K5OsO6 (space group C2/m) was studied in r2SCAN shifted to the HSE06 gap, where its calculated onset above band gap equals 0.03 eV, its onset of direct absorption at 10 per μm equals 1.49 eV, its direct absorption at 589 nm equals 0.00 per μm and its efficiency of an ideal solar cell 0.5 μm thick by direct absorption equals 16.9 %.